[r2SCAN+rVV10] Pnma TiSi(110) on Fm-3m GeTe(110): shortest distance across = 2.44 Å, interface dipole = -0.40 eV
[r2SCAN+rVV10] orthorhombic Fe₃C(110)/cubic SiC₂N₄(111) stack: shortest distance across = 1.92 Å
[r2SCAN+rVV10] tetragonal YSi₂(103)/rhombohedral SrCN₂(011̄2) stack: shortest distance across = 1.98 Å, interface dipole = 1.55 eV
[r2SCAN+rVV10] monoclinic TaSe₃(001)/tetragonal Sr₂TiO₄(110) stack: shortest distance across = 1.93 Å, interface dipole = 0.93 eV
[r2SCAN+rVV10] hexagonal PtSb(101̄0)/orthorhombic CdP₂(100) stack: shortest distance across = 2.57 Å, interface dipole = 0.57 eV
[r2SCAN+rVV10] monoclinic NbAs₂(201̄)/B1 MgO(100) stack: shortest distance across = 3.09 Å, interface dipole = 0.83 eV
[r2SCAN+rVV10] Fd-3m LaRh2(111) on R-3m Bi2Se3(0001): shortest distance across = 2.40 Å, interface dipole = -2.18 eV
[r2SCAN+rVV10] cubic ZrN(100)/matlockite-type BaHCl(001) stack: shortest distance across = 2.92 Å, interface dipole = -0.07 eV